r²SCAN gives an In atom (with a share of the trapped electrons; neighbours O at 2.11, 2.23, 2.27 and 2.30 Å; nearest metal In at 2.82 Å; 4.13 Å from the defect) at interstitial H (charge -1; as a hydroxyl; nearest metals Ga at 2.5 Å, Ga at 2.6 Å, In at 2.7 Å, In at 3.2 Å and Ga at 3.2 Å) in amorphous In-Ga oxide (In:Ga = 1:2) (remark: such values missed their lab check, which had only other elements; a learned potential made the glass; metals trap two of the electrons, and in HSE06 such forms are almost never as stable as charge +1) a C_Q(¹¹⁵In) of -339 MHz and an asymmetry parameter of the nuclear quadrupole interaction of 0.54.
HSE06 on r2SCAN geometries gives an In atom (bonded to 5 O; to 6 O without the defect; 3.34 Å from the defect) at an O vacancy holding two H (charge 0; as two H on metals; the missing O was bonded to 1 In, 1 Ga and 2 Zn; nearest metals In at 2.1 Å, Zn at 2.1 Å, Zn at 2.1 Å, Ga at 2.5 Å and Zn at 3.4 Å) in amorphous mixed oxide of indium, gallium and zinc in the atomic proportions 1:1:2 (remark: such values missed their lab check, which had only other elements; a learned potential made the glass) a C_Q(¹¹⁵In) of -320 MHz.
r²SCAN gives an In atom (bonded to 5 O and 1 H; to 5 O without the defect; 2.29 Å from the defect) at interstitial H (charge -1; as H on metal; nearest metals Ga at 1.5 Å, In at 2.3 Å, Ga at 3.2 Å, In at 3.3 Å and Ga at 3.3 Å) in amorphous In-Ga-O with In:Ga = 1:1 (remark: such values missed their lab check, which had only other elements; a learned potential made the glass; usually not the lowest form at this charge) a C_Q(¹¹⁵In) of -289 MHz and an asymmetry parameter of the nuclear quadrupole interaction of 0.77.
LAK on r2SCAN geometries gives an In atom (bonded to 5 O at 2.07 to 2.28 Å) (the lower in coupling of 2 such) in amorphous In-Zn-O with In:Zn = 1:2 (pristine, quenched model 6) (remark: such values missed their lab check, which had only other elements; a learned potential made the glass) a C_Q(¹¹⁵In) of -192 MHz.